DFT results

Calculations on the gas-phase reaction Ag(hfac)(thf) → Ag(hfac) + THF (hfac: hexafluoroacetylacetonato, thf: tetrahydrofuran) with PBE0-D3(BJ) (remark: not checked against measurements) yield a bond dissociation enthalpy at 298 K of 75.4 kJ/mol and a reaction entropy at 298 K and 1 bar of 163 J/(mol K).
With DFT-LDA, we obtain for wurtzite GaN with 41.7% Sc on the cation sublattice (biaxially strained (-1%) (0001) film, single Ga28Sc20N48 SQS, coherent polarization reversal through the layered hexagonal phase) (remark: the same calculation in r2SCAN+rVV10 missed its lab check; real films switch at far lower fields) an intrinsic coercive field from the path's steepest slope (forward) of 24.2 MV/cm and an intrinsic coercive field from the path's steepest slope (backward) of 24.0 MV/cm.
With r²SCAN, we obtain for a Ga atom (bonded to 5 O; 2.76 Å from the defect) at interstitial H (charge -1; as a hydroxyl; nearest metals Ga at 2.5 Å, In at 2.5 Å, Ga at 2.5 Å, Ga at 2.8 Å and In at 2.9 Å) in amorphous oxide of In and Ga in the atomic ratio 1:5 (remark: such values missed their lab check; a learned potential made the glass; metals trap two of the electrons, and in HSE06 such forms are almost never as stable as charge +1) a quadrupole coupling C_Q of ⁷¹Ga of 21.9 MHz and a field-gradient asymmetry η of 0.76.
With r2SCAN-D4//ωB97X-D3(BJ), we obtain for the gas-phase electron-impact dissociative ionization CClBr2I + e⁻ → Br⁺ + CClBrI + 2e⁻ a thermochemical threshold energy at 0 K of 13.87 eV.
Calculations on an S atom (in CH3O3S; bonded to 3 O and C) of reacted MeSO3H (split into CH3O3S (on Ru) and H (on O)) on Ru(0001), with a quarter layer of O in hcp hollows (2×2) (coverage 0.99 per nm²) with RPBE ΔSCF on r2SCAN+rVV10 geometries (remark: its lab check passed, but had no case like this; other products may be lower) yield a core-level S 2p3/2 binding energy (from the Fermi level, calibrated to one measured line) of 168.23 eV.
Calculations on the gas-phase reaction Zr(OiPr)4 + H2S → Zr(OiPr)3(SH) + iPrOH with r2SCAN-D4//PBE0-D3(BJ) (remark: not checked against measurements; the saddle lies below the separated products; the barrier from the reactants' complex may be much higher) yield an activation enthalpy at 298 K (one step, from separated reactants) of -6.2 kJ/mol.
With optB88-vdW//r2SCAN+rVV10, we obtain for the reaction MoCl5 → MoCl4* + Cl* at a full inhibitor layer of butanethiol (bound by BuSH + OH* → C4H9S* + H2O; 2.7 per nm²), less one molecule per cell, on amorphous TiO2 film surface with an areal OH density of 4.1/nm² (1.46 nm² supercell) (remark: not checked against measurements; from a constrained structure, not a true saddle; one patch of a glass that a learned potential made; the top may be a constrained point on the way into the layer) a transition-state energy (relative to the separated reactants) of -0.57 eV and a shift of the transition-state energy by the inhibitor (inhibited less uninhibited surface, each at its best site) of 0.73 eV.
Calculations on the model's 19 Pt atoms bonded to nine Pt in the electrode in a stack of amorphous SiO2 sandwiched between two Pt(111) electrodes with PBEsol on r2SCAN geometries (remark: atoms' shifts narrowly missed their lab check; one small model of the interface; the stack has a lower, rebuilt form) yield a mean initial-state Pt 4f binding-energy shift (relative to the mean line inside the electrode) of -0.42 eV, a lowest initial-state Pt 4f binding-energy shift (relative to the mean line inside the electrode) of -0.50 eV and a highest initial-state Pt 4f binding-energy shift (relative to the mean line inside the electrode) of -0.34 eV.
Calculations on a Ga atom (with a share of the trapped electrons; neighbours O at 1.86, 1.93 and 2.11 Å; H at 2.04 Å; nearest metal Ga at 2.44 Å; 1.5 Å from the defect) at an O vacancy holding one H (charge -1; as H on metal; the missing O was bonded to 3 Ga; nearest metals Ga at 1.5 Å, Ga at 1.7 Å, Ga at 2.2 Å, Ga at 2.9 Å and Ga at 3.4 Å) in amorphous-phase Ga2O3 with LAK ΔSCF on r2SCAN geometries (remark: not checked against measurements; a learned potential made the glass; metals trap two of the electrons, and in HSE06 such forms are almost never as stable as charge +1; includes a lasting rearrangement of the glass; without the cell's charged background, about 0.2 eV higher per unit of positive charge) yield a core-level Ga 2p binding-energy shift (relative to its element's mean in the defect-free film) of -0.38 eV.
Calculations on the removal of one surface atom as Cu(g) on clean Cu(111) surface after uptake of 6.1 F atoms/nm² (0.66 nm² surface cell) with RPBE//r2SCAN+rVV10 (remark: not checked against measurements; an upper bound) yield a removal energy (at the easiest site found, with any ligands taken from the surface) of 3.16 eV.
Calculations on layered hexagonal (held flat) ZnO with Na on 16.7% of the cation sites and Al on 16.7% of the cation sites (stress-free, one quasi-random Zn32Na8Al8O48 cell) with DFT-LDA (remark: not checked against measurements) yield a lattice constant a of 3.421 Å and a lattice constant c of 4.294 Å.
Calculations on the reaction Ru(tmm)(CO)3 → Ru(tmm)(CO)2* + CO (Ru(tmm)(CO)3 = tricarbonyl(trimethylenemethane)ruthenium) at a full inhibitor layer of HCOOH (bound by HCOOH + OH* → CHO2* + H2O; 4.1 per nm²) on amorphous SiO2 film surface with an areal OH density of 4.1/nm² (A = 1.45 nm², P = 10 Pa) with transition-state theory on optB88-vdW//r2SCAN+rVV10 (remark: not checked against measurements; an unconfirmed saddle; one patch of a glass that a learned potential made; the separated products may be too high; the slab has a lower form; with estimated vibrations) yield a log10 of the net rate per site in s⁻¹, ignoring competing reactions (150 °C) of -14.4, a log10 of the net rate per site in s⁻¹, ignoring competing reactions (250 °C) of -11.8 and a log10 of the net rate per site in s⁻¹, ignoring competing reactions (350 °C) of -10.1.